Formula, Space group, Method, Result
Ta₃NbMo₂C₆, P3m1, PET-OMAD-S (machine-learned potential), modulus of rigidity (Hill average) 149.8 GPa; E_Hill 386.3 GPa; elastic stiffness constant C11 497.3 GPa; elastic stiffness constant C12 196.1 GPa; elastic stiffness constant C13 228.0 GPa; elastic stiffness constant C33 456.7 GPa
SrAlSi₂, P3̄m1, SevenNet-l3i5 (machine-learned potential), modulus of rigidity (Hill average) 21.27 GPa; E_Hill 57.11 GPa; elastic stiffness constant C11 96.98 GPa; elastic stiffness constant C12 50.17 GPa; elastic stiffness constant C13 44.84 GPa; elastic stiffness constant C33 75.47 GPa
Cd₂HgZnTe₄, R3m, DFT-PBEsol, modulus of rigidity (Hill average) 15.66 GPa; E_Hill 41.89 GPa; elastic stiffness constant C11 66.52 GPa; elastic stiffness constant C12 31.49 GPa; elastic stiffness constant C13 29.02 GPa
In₃PAsSb, Imm2, DFT-PBEsol, modulus of rigidity (Hill average) 25.04 GPa; E_Hill 65.01 GPa; polycrystalline Poisson's ratio ν (Hill average) 0.298; estimated Vickers hardness (empirical correlation) 3.782 GPa; longitudinal wave speed cL in a polycrystal 4.008 km s⁻¹; transverse elastic wave velocity in the polycrystal 2.150 km s⁻¹
La₂RuGe, Amm2, PET-OMat-S (machine-learned potential), modulus of rigidity (Hill average) 22.50 GPa; E_Hill 60.40 GPa; polycrystalline Poisson's ratio ν (Hill average) 0.342; longitudinal wave speed cL in a polycrystal 3.583 km s⁻¹; transverse elastic wave velocity in the polycrystal 1.754 km s⁻¹; elastic Debye temperature θD 198.9 K
CdTiTeO₆, P312, DFT-PBEsol, modulus of rigidity (Hill average) 47.01 GPa; E_Hill 125.1 GPa; elastic stiffness constant C11 255.2 GPa; elastic stiffness constant C12 137.7 GPa; elastic stiffness constant C13 70.53 GPa
Cd2HgZn3Te6, P3m1, Stillinger-Weber (force field), modulus of rigidity (Hill average) 19.31 GPa; E_Hill 51.11 GPa; elastic stiffness constant C11 81.37 GPa; elastic stiffness constant C12 37.64 GPa; elastic stiffness constant C13 31.54 GPa; elastic stiffness constant C33 72.62 GPa
Nb₄CN₃, Cmm2, PET-OMat-S (machine-learned potential), modulus of rigidity (Hill average) 196.8 GPa; E_Hill 483.9 GPa; polycrystalline Poisson's ratio ν (Hill average) 0.229; longitudinal wave speed cL in a polycrystal 8.450 km s⁻¹; transverse elastic wave velocity in the polycrystal 5.008 km s⁻¹; elastic Debye temperature θD 736.8 K
Sc₂PtAg, P4/mmm, DFT-HSE06, modulus of rigidity (Hill average) 38.40 GPa; E_Hill 102.5 GPa; elastic stiffness constant C11 156.0 GPa; elastic stiffness constant C12 85.49 GPa; elastic stiffness constant C13 86.60 GPa; elastic stiffness constant C33 115.5 GPa
Be₄CdZn₃Te₈, P3m1, PET-MAD-S 1.6 (machine-learned potential), modulus of rigidity (Hill average) 27.21 GPa; E_Hill 68.85 GPa; elastic stiffness constant C11 83.96 GPa; elastic stiffness constant C12 32.17 GPa; elastic stiffness constant C13 24.17 GPa; elastic stiffness constant C33 112.2 GPa
TiAu₅, Cmmm, EAM (force field), modulus of rigidity (Hill average) 25.50 GPa; E_Hill 72.42 GPa; polycrystalline Poisson's ratio ν (Hill average) 0.420; longitudinal wave speed cL in a polycrystal 3.346 km s⁻¹; transverse elastic wave velocity in the polycrystal 1.244 km s⁻¹; elastic Debye temperature θD 162.4 K
LuTeCl, P4/nmm, SevenNet-l3i5 (machine-learned potential), modulus of rigidity (Hill average) 21.75 GPa; E_Hill 59.10 GPa; elastic stiffness constant C11 84.43 GPa; elastic stiffness constant C12 68.28 GPa; elastic stiffness constant C13 50.13 GPa; elastic stiffness constant C33 124.0 GPa